Computed values

When NiZrAs in Pnma is calculated with PBE, the unit-cell edge length a is 6.515 Å, the unit cell dimension b is 3.896 Å and the c-axis length is 7.340 Å.
As measured, unstrained AgO (P21/c) has a density of 7.483 g/cm³ (298 K). When AgO in P4₂/mmc ((001) biaxial strain, ε = +1.6%) is calculated with PBEsol, the unit-cell edge length a is 3.278 Å, the c-axis length is 5.388 Å, the ρ is 7.104 g cm⁻³, the mean distance to the closest neighbouring atom is 2.122 Å, the distance from oxygen to the closest atom in its first coordination shell is 2.122 Å and the maximum distance from O to its first-shell neighbors is 2.122 Å.
When TiZrO4 (orthorhombic, Pbcn) is measured, the density is 5.15 g/cm³ (theoretical density from unit cell). When TiZrO₄ in P4̄m2 is calculated with PBEsol, the unit-cell edge length a is 3.483 Å, the c-axis length is 5.146 Å, the ρ is 5.403 g cm⁻³, the mean distance to the closest neighbouring atom is 1.986 Å, the distance from zirconium to the closest atom in its first coordination shell is 2.015 Å and the maximum distance from Zr to its first-shell neighbors is 2.015 Å.
When HfTi2NiSi4 in Pm (-0.5% uniaxial strain along [001]) is calculated with PBEsol, the unit-cell edge length a is 4.963 Å, the unit cell dimension b is 3.828 Å, the c-axis length is 6.187 Å, the ρ is 6.416 g cm⁻³, the mean distance to the closest neighbouring atom is 2.453 Å and the distance from silicon to the closest atom in its first coordination shell is 2.273 Å.
We ran rVV10 on CuH₄CoO₄ in P1̄ (uniaxial strain ∥ [100]: +0.8%) and found that its unit-cell edge length a is 3.329 Å, its unit cell dimension b is 4.600 Å, its c-axis length is 5.482 Å, its ρ is 3.807 g cm⁻³, its mean distance to the closest neighbouring atom is 1.188 Å and its distance from copper to the closest atom in its first coordination shell is 1.997 Å.
When SnCu₂Ag in R3m (at 8 GPa) is calculated with r2SCAN, the unit-cell edge length a is 4.371 Å, the c-axis length is 21.54 Å, the ρ is 9.887 g cm⁻³, the mean distance to the closest neighbouring atom is 2.578 Å, the distance from copper to the closest atom in its first coordination shell is 2.534 Å and the maximum distance from Cu to its first-shell neighbors is 3.177 Å.
When TaNbAl6 in C2/m (+1.6% uniaxial strain along [001]) is calculated with r2SCAN, the unit-cell edge length a is 14.30 Å, the unit cell dimension b is 3.821 Å, the c-axis length is 9.505 Å, the ρ is 5.711 g cm⁻³, the mean distance to the closest neighbouring atom is 2.706 Å and the distance from tantalum to the closest atom in its first coordination shell is 2.711 Å.
When SnTiSr₂O₆ in I4/m (uniaxial strain ∥ [001]: +0.8%) is calculated with PBEsol, the unit-cell edge length a is 5.571 Å, the c-axis length is 8.094 Å, the ρ is 5.787 g cm⁻³, the mean distance to the closest neighbouring atom is 2.094 Å, the distance from tin to the closest atom in its first coordination shell is 2.051 Å and the maximum distance from Sn to its first-shell neighbors is 2.072 Å.
When SnNbBa₂O₆ in P4/mmm (at 10 GPa) is calculated with PBE, the unit-cell edge length a is 4.082 Å, the c-axis length is 8.198 Å, the ρ is 7.077 g cm⁻³, the mean distance to the closest neighbouring atom is 2.197 Å, the distance from niobium to the closest atom in its first coordination shell is 1.996 Å and the maximum distance from Nb to its first-shell neighbors is 2.041 Å.
When unstrained WS2 (3R, R3m) is measured, a = 3.16, c = 18.45 Å and the density is 7.73 g/cm³. When rhombohedral WS₂ (uniaxial strain ∥ [0001]: +2%) is calculated with PBE+D3(BJ), the unit-cell edge length a is 3.154 Å, the c-axis length is 18.47 Å, the ρ is 7.761 g cm⁻³, the mean distance to the closest neighbouring atom is 2.409 Å, the distance from sulfur to the closest atom in its first coordination shell is 2.408 Å and the maximum distance from S to its first-shell neighbors is 2.409 Å.
We ran PBEsol on HgPb₃S₄ in R3̄m and found that its unit-cell edge length a is 4.114 Å, its c-axis length is 39.70 Å, its ρ is 8.134 g cm⁻³ and its mean distance to the closest neighbouring atom is 2.877 Å.
We ran PBE on CdAg₂Sn in Fm3̄m (at 12 GPa) and found that its unit-cell edge length a is 6.667 Å, its ρ is 10.02 g cm⁻³, its mean distance to the closest neighbouring atom is 2.887 Å and its avg. NN distance at the Cd site (8 neighbors) is 2.887 Å.